Relaxed structures from a DFT study of N on O's site next to Sr on Zr's site in ZrO2 (P21/c); on the O site with 3 Zr at a mean 2.09 Å

They can include metastable forms, forms that only their symmetry keeps from distorting, and reference structures, such as a clean host or a free molecule. Many lattices were held, and may come from another functional. Learned potentials proposed many of the starting structures, and made any amorphous part.

A supercell with the defect (1 N, 95 O, 1 Sr and 47 Zr atoms, charge +2, net moment 1 μB), relaxed in HSE06:
144
Lattice="-4.2917 -10.4497 -5.2508 4.2917 -10.4497 5.2508 -11.1685 5.2249 5.2802" pbc="T T T"
Zr -3.355 -10.214 -3.732
O -4.964 -9.124 -2.76
O -4.607 -11.823 -2.501
O -4.465 -6.578 -2.496
O -2.645 -9.58 -1.862
O -7.766 -9.543 -1.947
O -2.518 -4.466 -1.878
O -2.561 -14.785 -1.829
Zr -6.025 -10.596 -1.456
Zr -6.014 -5.396 -1.494
Zr -8.944 -8.033 -1.058
Zr -3.791 -8.048 -1.081
Zr -3.783 -13.313 -1.041
O -7.236 -12.135 -0.906
O -2.135 -12.148 -0.757
O -2.067 -7.005 -0.804
O -12.456 -6.916 -0.765
O -2.117 -17.4 -0.694
O -7.262 -6.901 -0.738
O -0.198 -14.387 -0.151
O -0.121 -19.556 -0.119
O -5.391 -14.402 -0.101
O -10.534 -9.181 -0.094
O -5.391 -9.181 -0.117
O -0.233 -9.208 -0.111
O -10.537 -3.976 -0.116
O -0.248 -3.976 -0.087
O -5.438 -4.016 -0.001
O -0.026 -1.324 0.004
O -4.941 -11.704 0.129
O -10.094 -6.519 0.136
O -4.889 -6.519 0.136
O -3.04 -14.011 0.785
O -8.17 -8.768 0.758
O -3.05 -8.75 0.791
O -13.298 -3.547 0.816
O -8.231 -3.532 0.788
O -2.943 -3.416 1.022
Zr -1.211 -17.991 1.135
Zr -6.477 -12.838 1.109
Zr -1.339 -12.847 1.12
Zr -11.65 -7.641 1.122
Zr -6.491 -7.585 1.119
Zr -1.356 -7.608 1.098
Zr -11.588 -2.408 1.124
Zr -6.531 -2.444 1.091
Zr -1.178 -2.649 1.237
O -2.48 -0.771 1.375
Zr -9.392 -10.229 1.541
Zr -4.26 -10.231 1.55
Zr 0.859 -10.244 1.532
Zr 0.985 -5.08 1.535
Zr -9.405 -5.021 1.545
Zr -4.251 -4.974 1.547
Zr -4.233 -15.48 1.557
Zr 0.967 -15.43 1.559
Zr -4.566 0.217 1.613
O -7.684 -11.341 1.825
O -2.516 -6.097 1.838
O -2.584 -16.724 1.883
O -2.663 -11.414 1.874
O -12.91 -6.185 1.869
O -7.731 -6.179 1.911
O -7.685 -0.895 1.88
O -0.711 -14.401 2.42
O -5.805 -14.331 2.508
O -10.971 -9.13 2.517
O -5.819 -9.082 2.526
O -0.663 -9.058 2.511
O -10.971 -3.921 2.537
O -0.357 -11.617 2.616
O -0.562 -3.966 2.591
O -5.807 -3.847 2.568
O -5.913 1.377 2.554
O -5.367 -17.02 2.764
O -10.491 -11.801 2.782
O -5.382 -11.787 2.756
O -10.544 -6.583 2.755
O -0.191 -6.561 2.752
O -5.361 -6.533 2.76
O -10.462 -1.379 2.755
O -5.362 -1.305 2.787
O 1.731 -9.408 3.297
O -8.621 -14.763 3.413
O -3.464 -14.789 3.412
O -8.609 -9.509 3.407
O -3.492 -9.517 3.428
O -8.605 -4.292 3.386
O -3.501 -4.363 3.485
O -8.661 0.897 3.459
Zr -6.922 -15.895 3.749
Zr -1.842 -10.668 3.721
Zr -6.912 -10.646 3.737
Zr -12.055 -0.274 3.717
Zr -12.041 -10.668 3.784
Zr -12.083 -5.467 3.754
Zr -1.795 -5.452 3.762
Zr -6.929 -5.431 3.759
Zr -6.993 -0.232 3.795
Zr -4.687 -13.292 4.141
Sr 0.604 -13.101 4.11
Zr 0.458 -7.996 4.068
Zr -9.742 -13.244 4.173
Zr -9.829 -8.051 4.18
Zr -4.71 -8.041 4.171
Zr -9.836 -2.88 4.181
Zr -4.67 -2.828 4.172
Zr -9.844 2.404 4.157
O -8.079 -12.15 4.481
O -3.003 -12.185 4.462
O -2.973 -6.942 4.475
O -8.161 -1.703 4.532
O -8.182 -6.822 4.615
O -6.255 -9.163 5.16
O -1.016 -9.083 5.189
O -6.229 -3.958 5.169
O -10.909 -11.695 5.421
O -5.76 -11.713 5.38
O -0.81 -11.591 5.436
O -10.94 -6.512 5.377
O -5.791 -6.497 5.394
O -0.617 -6.495 5.376
O -10.915 -1.305 5.42
O -5.806 -1.28 5.396
N 2.018 -10.402 5.588
O 1.483 -9.194 5.901
O -9.025 -8.755 6.042
O -8.992 -3.637 6.005
O -3.902 -3.466 6.047
O -3.906 -8.736 6.056
O -9.093 1.706 6.057
Zr -7.366 -7.609 6.411
Zr -2.229 -7.58 6.352
Zr -7.348 -2.417 6.359
Zr -5.098 -10.238 6.791
Zr -5.073 -5.001 6.768
O -8.507 -11.412 7.079
O -3.386 -6.089 7.084
O -8.55 -0.974 7.166
O -8.718 -6.368 7.491
O -6.659 -9.091 7.793
O -6.665 -3.89 7.78
O -6.201 -6.511 7.993
Zr -7.693 -5.257 8.944
